Within PBEsol on HSE06 geometries, Au on Si's site next to C on Si's site in diamond cubic Si (space group Fd-3m) (charge 0, spin 1/2, about Cs symmetry, nucleus: Si with 3 Si at 2.35 Å and 1 Au at 2.52 Å, with the most spin) (remark: the isotropic part lacks core polarization) is found to have an isotropic ²⁹Si hyperfine coupling a of -132 MHz and an axial ²⁹Si hyperfine coupling b (A∥ = a + 2b) of -25.3 MHz.
An interstitial C atom in beta-Si3N4 (charge +3, spin 1/2, about Cs symmetry, nucleus: Si with 4 N at 1.70 to 1.87 Å, 2.35 Å from the atom with the most spin, mean of 2 alike) was studied in r2SCAN on HSE06 geometries (remark: the isotropic part lacks core polarization), where its isotropic ²⁹Si hyperfine coupling a equals -29.9 MHz and its axial ²⁹Si hyperfine coupling b (A∥ = a + 2b) equals -0.94 MHz.
the vapor-phase oxidative addition (OA) step IrCl(CO)2 + SiH2Cl2 → Ir(SiH2Cl)Cl2(CO)2 was studied in CCSD(T)//ωB97X-D3(BJ) (remark: the same calculation in ωB97M-V missed its lab check on transition metals' reaction enthalpies), where its reaction enthalpy at 298 K equals -74.5 kJ/mol.
Within DFT-LDA, wurtzite AlN with Y on 41.7% of the cation sites (stress-free, one quasi-random Al28Y20N48 cell) (remark: the same calculation in r2SCAN+rVV10 missed its lab check) is found to have an electromechanical coupling kt² of 20.2 %.